HSE06 gives In_Ga (site 1 of 2) in Al4Ga3N7 (R-3m) (x_In = 11.1%) a lattice constant a of 2.922 Å, a lattice constant c of 50.18 Å, a mean distance from the doped site to its 6 nearest neighbours of 2.188 Å and a change in volume per atom of 1.832 %.
PBEsol predicts that neutral Co_La in CoLa (P63/mmc) (supercell of 32 atoms) has a density of states within about 0.4 eV of the Fermi level of 0.919 states/eV per atom, a spin polarisation near the Fermi level of -10.85 % and a largest spin moment on one atom of 1.504 μB.
LDA gives a CuLaNiY(010) slab (Amm2) (3.8-Å-thick slab) a work function of 2.83 eV.
HSE06 gives Cd_Cu (site 3 of 3) in Cu5S7Si2 (P1) (1/10 substitution) a density of states within about 0.4 eV of the Fermi level of 0.283 states/eV per atom.